Task: estimate the RPBE//rev-vdW-DF2 result for the reaction Ir(EtCp)(cod)* → Ir(EtCp)* + cod* on Ir(111) precovered with 1.2 (EtCp) per nm² (1.61 nm² cell, cod: 1,5-cyclooctadiene) (remark: a lower path, on which other bonds change too, may exist; DFT didn't follow the whole path; it binds differently on the clean surface; the clean surface's value is doubtful).
Answer: energy of the transition state less that on the clean surface, both relative to the gas 0.62 eV

Task: estimate the r²SCAN on HSE06 geometries result for interstitial molybdenum in α-gallium nitride (charge +3, spin 3/2, about Cs symmetry, nucleus: Ga with 4 N at 1.91 to 2.02 Å, 2.81 Å from the atom with the most spin).
Answer: net spin on the atom (in its Voronoi cell) 0.007 electrons

Task: estimate the ωB97M-V/SMD//B3LYP-D4 with 12 explicit outer waters plus a DLPNO-CCSD(T) correction found without them result for the binding of neutral C$_4$H$_7$NO$_4$ to [Zr(OH)$_4$(H$_2$O)$_2$] in water yielding [Zr(C$_4$H$_5$NO$_4$)(OH)$_2$(H$_2$O)$_2$] and 2 H$_2$O (ligand, in any protonation state: L-aspartate) (remark: not checked against measurements, and ωB97M-V/SMD's mean absolute error on binding constants is 2.5 log units).
Answer: log10 of the equilibrium constant at 25 °C 8.5

Q: What does PBEsol on r²SCAN geometries give for an Si atom occupying an Ni site in amorphous Ni$_{55}$W$_{45}$ (unweighted average over sites) (remark: the same calculation in r2SCAN missed its lab check; a learned potential made the glass; only 2 sites gave a value; sites were chosen for an easy hop of the host's atom)?
A: The activation energy of the vacancy hop relative to Ni's own (barrier difference less binding) is -0.02 eV.

Q: What does DFT-r2SCAN give for a silicon vacancy close to the interface between a SiO$_2$ overlayer and 4H-SiC(11$\bar{2}$0) (0.7 Å into 4H-SiC from interface 2, site bonded to 3 C + 1 O) (remark: one site in one model; the defect moves or rebonds away from this site; includes a wider rearrangement of the stack; its rebonding leaves an atom further out short of a bond; a broken-symmetry spin state; the same calculation in HSE06 missed its lab check)?
A: The effective correlation energy U (charge 0) is -0.93 eV and the effective correlation energy U (charge -1) is 1.00 eV.

Task: estimate the HSE06 ΔSCF on r²SCAN+rVV10 geometries result for a C atom (bonded to 3 H and C) of intact adsorbed EtSH on hydroxylated wurtzite ZnO(0001), with 5.6 bridging OH per nm² (coverage 0.92 per nm²) (remark: its lab check passed, but had no case like this; the slab has an unscreened polarization field; the slab's own field lowers the top's lines by roughly 0.2 eV against the substrate's; at best metastable, as a reacted form is lower; a bond of the surface opens).
Answer: core-level C 1s binding energy (from the vacuum level of the adsorbate-free surface, calibrated to one measured line) 288.99 eV

Q: What does DFT-HSE06 give for a silicon–titanium defect pair (Si$_\text{Hf}$–Ti$_\text{Hf}$) in monoclinic hafnium oxide [P2$_1$/c] (charge +1, spin 1/2, about C1 symmetry, nucleus: O with 1 Si at 1.77 Å and 2 Hf at 2.35 to 2.50 Å, with the most spin) (remark: a lower, rearranged state exists)?
A: The isotropic ¹⁷O hyperfine coupling a is -61.4 MHz, the axial ¹⁷O hyperfine coupling b (A∥ = a + 2b) is -78.3 MHz, the quadrupole coupling eQVzz/h of ¹⁷O is 7.70 MHz, the field-gradient asymmetry η is 0.65, the net spin on the atom (in its Voronoi cell) is 0.482 electrons and the net s spin on the atom (in its PAW sphere) is 0.011 electrons.

Task: estimate the HSE06 on r²SCAN geometries result for an O vacancy holding two H (charge +1; as two H on metals; the missing O was bonded to 2 Ga and 1 Zn; nearest metals Ga at 1.8 Å, Ga at 2.2 Å, Zn at 2.3 Å, Ga at 2.9 Å and Ga at 3.2 Å) in amorphous Ga-Zn oxide (Ga:Zn = 5:1) (remark: not checked against measurements; a learned potential made the glass; the structure isn't a minimum in HSE06; this form is never the stable one in HSE06).
Answer: standard deviation of the whole ESR pattern from In, Ga and H hyperfine splittings 20.3 mT, standard deviation of the whole ESR pattern from In, Ga and H hyperfine splittings (without the nucleus that adds most) 9.6 mT and participation ratio of the spin (as a share of a cell of about 170 atoms) 0.027

Task: estimate the RPBE//rev-vdW-DF2 result for Al(CH$_3$)$_2$ adsorbed on Al-terminated Al$_3$Ta(110) precovered with 17.9 Ta per nm² (surface cell area 1.4 nm²) (remark: the same calculation in rev-vdW-DF2 missed its lab check on clean surfaces).
Answer: formation energy (against Al(s), CH4(g) and H2(g)) -0.27 eV and change in adsorption energy from the clean surface (positive if weaker) -1.55 eV

Q: What does r²SCAN+rVV10//rev-vdW-DF2 give for Ru(Me-amd)(CO) adsorbed on Al/Ru-terminated RuAl(110) (Me-amd: N,N'-dimethylacetamidinate) (remark: the same calculation in rev-vdW-DF2 missed its lab check; the slab's lower magnetic state isn't used)?
A: The formation energy (against Ru(s), CH4(g), NH3(g), H2O(g) and H2(g)) is 5.36 eV.

Q: What does DFT-r2SCAN give for the bound O–vacancy pair, with the vacancy on the Si site, in titanium silicon carbide [P6$_3$/mmc] (O coordinated by 3 Ti)?
A: The shortest O-Ti distance is 1.97 Å and the distance of O from the nearest ideal Si site (a vacated one) is 0.96 Å.

Q: What does r²SCAN+rVV10//rev-vdW-DF2 give for the reaction Al(CH3)3* → Al(CH3)2* + CH3* on Al-terminated Al3Ti(110) precovered with 8.6 Br per nm² (1.4 nm² cell) (remark: the same calculation in rev-vdW-DF2 missed its lab check on clean surfaces' barriers; the layer has a lower arrangement that the search missed; the surface itself rearranges; counts from the reactant's rearranged layer; the top may be too high, as its layer is in a higher form than the reactant's; may include a further rebuilding of the surface; any barrier to entering the layer is left out)?
A: The energy of the transition state relative to the gas-phase reactant is 0.24 eV.